Computed values

Al2O3 (space group R3m), (11-20) surface, 10.6 Å film by GGA-PBE => electron affinity (EA) 3.12 eV [measured: Al2O3 (amorphous): electron affinity = 3 eV]
In6TeSSe4 (space group Cm), sheet, 1 layer by LDA (remark: doubtful) => electron affinity (EA) 4.53 eV
In₃Al₂GaSe₆, two-dimensional (2D) nanosheet by GGA-PBEsol (remark: doubtful) => electron affinity (EA) 3.99 eV
3R-MoSe2 (space group R3m), sheet, 2 layers by WC (remark: doubtful) => electron affinity (EA) 3.93 eV
B₃P₂Sb(112̄0) (space group P3m1, #156), 6.8 Å slab by LDA => electron affinity (EA) 4.86 eV
ordered Si₀.₂₅Ge₀.₇₅(112̄0) (space group P3m1, #156), hydrogen-terminated film, 4.0 Å thick by GGA-PBEsol => electron affinity (EA) 2.65 eV
WMoO6 (space group Pm), sheet, 2 layers by LDA (remark: doubtful) => electron affinity (EA) 8.41 eV
cubic ruthenium ditelluride(001), 9.6 Å slab by GGA-PBEsol => electron affinity (EA) 4.42 eV
Ge₃C(112̄0) (space group P6₃mc, #186), 9.1 Å slab by GGA-PBE => electron affinity (EA) 4.13 eV
SnGe (space group Pmna), (100) surface, 4.3 Å film, hydrogen-capped by GGA-PBEsol => electron affinity (EA) 3.46 eV
Ga₃P₂As(100) (space group I4̄m2, #119), 7.7 Å slab by r²SCAN => electron affinity (EA) 4.10 eV
α-tin(II) oxide, two-dimensional (2D) nanosheet, thickness of 2 layers by PBE+D3(BJ) => electron affinity (EA) 3.48 eV [measured: SnO (P4/nmm): electron affinity = 3.8 eV (printed film about 4 nm thick, UPS)]
CsRbSe (space group P4/nmm), (100) surface, 11.5 Å film by PW91 => electron affinity (EA) 0.84 eV
Sn₃SiGeC₃(112̄0) (space group R3m, #160), 3.6 Å slab by HSE => electron affinity (EA) 4.12 eV
GeSe2 (space group Fdd2), (010) surface, 9.7 Å film by PBE+D3 => electron affinity (EA) 4.45 eV
rutile germanium(IV) oxide(001), 5.8 Å slab by GGA-PBEsol => electron affinity (EA) 5.61 eV